r2SCAN run on a-InGaZnO4 at a low density of 5.24 g/cm³, In atom (bonded to 5 O; 4.00 Å from the defect) at an O vacancy holding two H (charge 0; as two H on metals; the missing O was bonded to 2 In and 2 Zn; nearest metals Zn at 2.1 Å, In at 2.2 Å, Zn at 2.6 Å, In at 3.2 Å and Ga at 3.4 Å) (remark: such values missed their lab check, which had only other elements; a learned potential made the glass; includes a lasting rearrangement of the glass) finished: ¹¹⁵In NQCC (C_Q) = 183 MHz, η (EFG) = 0.64